Q: What does PET-OMat-S (machine-learned potential) give for ZrTiIr4Cu2 (P4/mmm, no. 123) ((2,2) superlattice)?
A: The formation energy per atom is -0.54 eV atom⁻¹.

Task: estimate the MS2 result for Ti2Fe3As2 (R3m) (remark: doubtful: it includes the strain energy of another functional's geometry).
Answer: formation energy per atom -0.54 eV atom⁻¹

Task: estimate the r2SCAN+rVV10 result for Sr2La2CoRh (C2/m, no. 12) ((2,2) superlattice).
Answer: formation energy per atom -0.14 eV atom⁻¹

Task: estimate the mBEEF result for Ta2Rh2CuAu (P4mm) (1 + 1 superlattice) (remark: doubtful: it includes the strain energy of another functional's geometry).
Answer: formation energy per atom -0.36 eV atom⁻¹

Task: estimate the PET-OMat-S+D3(BJ) (machine-learned potential) result for TiBr2I2 (Cmmm, no. 65).
Answer: formation energy per atom -1.20 eV atom⁻¹

Task: estimate the BEEF-vdW result for HgRu2P (Cmcm, no. 63) (remark: doubtful: it includes the strain energy of another functional's geometry).
Answer: formation energy per atom -0.09 eV atom⁻¹

Task: estimate the PBEsol result for HfTiV4Mo2N4 (Pmn21) (2 + 2 superlattice).
Answer: formation energy per atom -0.93 eV atom⁻¹

Task: estimate the MS-PBEl result for Ba2HgSn (P4/mmm, no. 123) (remark: doubtful: it includes the strain energy of another functional's geometry).
Answer: formation energy per atom -0.63 eV atom⁻¹

Task: estimate the HSE06 result for Hf4AgHgN2 (P-3m1, no. 164) ((2,2) superlattice).
Answer: formation energy per atom -0.95 eV atom⁻¹

Q: What does r2SCAN give for Sr3NBi (P6_3/mmc, no. 194)?
A: The formation energy per atom is -1.07 eV atom⁻¹.

Q: What does optPBE-vdW give for CoVS3 (P2_1/m, no. 11)?
A: The formation energy per atom is -0.83 eV atom⁻¹.

Q: What does revTPSS give for MoPt2-type WPt2 (remark: doubtful: it includes the strain energy of another functional's geometry)?
A: The formation energy per atom is -0.35 eV atom⁻¹.

Q: What does r2SCAN+D3(BJ) give for WMoAsPBr2 (P3m1) (2 + 2 superlattice)?
A: The formation energy per atom is -0.23 eV atom⁻¹.

Task: estimate the PBEsol result for ordered Zr0.5Hf0.5Si (Pmn2_1, no. 31).
Answer: formation energy per atom -0.96 eV atom⁻¹

Task: estimate the r2SCAN result for Ti4CrWAl2Ga2 (Pm, no. 6) ((4,4) superlattice).
Answer: formation energy per atom -0.29 eV atom⁻¹

Q: What does SevenNet-0 (machine-learned potential) give for Ba2BiSbO6 (Cm, no. 8) ((2,2) superlattice)?
A: The formation energy per atom is -2.04 eV atom⁻¹.

Q: What does rSCAN give for RhSbS (P213) (remark: doubtful: it includes the strain energy of another functional's geometry)?
A: The formation energy per atom is -0.66 eV atom⁻¹.

Task: estimate the r2SCAN result for RuAl2 (Pnma, no. 62).
Answer: formation energy per atom -0.68 eV atom⁻¹

Q: What does OFR2 give for Sc3Ru2Co (Cmmm, no. 65) (remark: doubtful: it includes the strain energy of another functional's geometry)?
A: The formation energy per atom is -0.46 eV atom⁻¹.

Task: estimate the SevenNet-l3i5 (machine-learned potential) result for Sr2RuNbO6 (Fm-3m, no. 225).
Answer: formation energy per atom -2.36 eV atom⁻¹

Q: What does PBEsol give for BaSrAg4Pd2 (Amm2) (1 + 1 superlattice)?
A: The formation energy per atom is -0.27 eV atom⁻¹.

Task: estimate the PBEsol result for Rb2Al2BiAsH2 (Pm, no. 6) ((3,3) superlattice).
Answer: formation energy per atom -0.33 eV atom⁻¹

Q: What does MACE-MPA-0 (machine-learned potential) give for Ti4IrCu (P4/mmm, no. 123)?
A: The formation energy per atom is -0.40 eV atom⁻¹.

Task: estimate the r2SCAN result for PdPtNi2Ge2 (P4mm, no. 99) ((1,1) superlattice).
Answer: formation energy per atom -0.42 eV atom⁻¹